Simulation summary

Formula, Space group, System, Theory, Calculated offset of the lowest direct gap above the band gap [eV], Electron density-of-states effective mass on the n side [m_0]
ordered MgSe0.5S0.5, #115, "donors: 5, acceptors: 5, bias: 0.3, share: 32", HSE06's form (at 32% exact exchange) with spin-orbit coupling, 0.00, 0.26